compound	symmetry	system	method	remark	highest stable charge q [e]
2H-MoS2	P63/mmc	interstitial W	DD-RSH-CAM	a lower state may be missing; this method missed its lab check	3
α-Si3N4	P31c	Pt on Si's site, on the 6c site with 4 N neighbours at a mean 1.74 Å	HSE06 hybrid DFT	a charge may not be stable	2